First-principles data

bcc iron, Ag at a substitutional site (Ag_{Fe}), 1 in 32; PBE; density of states N(E) averaged over approximately E_F ± 0.4 eV: 0.964 states/eV per atom; spin polarization near E_F: 11.72 %; maximum local spin moment: 2.323 μB
AgAl in P3m1; PBEsol; density of states N(E) averaged over approximately E_F ± 0.4 eV: 0.321 states/eV per atom
W₂CrMoO₁₂ in Pmm2; PBEsol; density of states N(E) averaged over approximately E_F ± 0.4 eV: 0.116 states/eV per atom
ordered W₀.₅Mo₀.₅N in P3m1, S-for-N substitution (S_{N}) (site 3 of 4), under -1.6% of biaxial strain in the (0001) plane, 6.25% S; PBE; density of states N(E) averaged over approximately E_F ± 0.4 eV: 0.415 states/eV per atom
ordered Ta₀.₅Nb₀.₅C in R3̄m; r2SCAN; density of states N(E) averaged over approximately E_F ± 0.4 eV: 0.319 states/eV per atom
ZrMoSe₂Te₂ in P3m1, Sb-for-Se substitution (Sb_{Se}) (next to 3 Zr), 12.5% Sb; LDA; density of states N(E) averaged over approximately E_F ± 0.4 eV: 0.476 states/eV per atom
Pt2CuAl in P4/mmm; LDA; density of states N(E) averaged over approximately E_F ± 0.4 eV: 0.206 states/eV per atom
Co2Os in C2/c; PBEsol; density of states N(E) averaged over approximately E_F ± 0.4 eV: 1.226 states/eV per atom; unscreened plasma energy averaged over polarisation directions: 3.617 eV; directionally averaged resistivity–mean free path product: 9.664 10⁻¹⁶ Ω m²